DFT results

With r²SCAN+U, we obtain for Mn₂SmO₅ in Pbam (remark: 4f moments left out) a largest atomic moment of 3.28 μB, a magnetisation of 0.00 T and a lead of parallel spins over the best other order of -5 meV per magnetic atom.

With HSE06 (on a learned potential's structures, which DFT didn't relax again where its forces were small, with any size correction from that potential's own relaxations, and in HSE06's lattice), we obtain for Ruddlesden–Popper Ti₂Sr₃O₇ in I4/mmm (ion: Cu, by: interstitial, directions: 1) a migration barrier for interstitial Cu along the easiest path, by HSE06 of 0.203 eV.

Calculations on the (10-11) surface of Co3FeS8 in R-3 (slab: large) with RPBE yield an adsorption energy of O by RPBE of 1.452 eV.

Calculations on a Ta-on-Lu antisite defect in TaLuO₄ in P2/c with the study of a defect (r²SCAN, against HSE06's band edges) yield a defect's formation energy in mid-gap, under the growth that favours it of -1.34 eV.